Computed values

SevenNet-l3i5 (machine-learned potential) predicts that Ag2LaAs2 (space group P-3m1) has a bulk elastic modulus of 65 GPa.
GGA-PBEsol predicts that PtPd$_5$Ta$_4$ (space group Cmmm, orthorhombic) has a density of states N(E) averaged over approximately E$_F$ ± 0.2 eV of 0.645 states/eV per atom.
HSE predicts that Al$_4$GaInP$_6$ (space group P3m1, trigonal) has a theoretical E$_{gap}$ of 1.94 eV.
LDA gives YTeBr (space group Pmmn) an electron effective mass m* of 0.79 m0.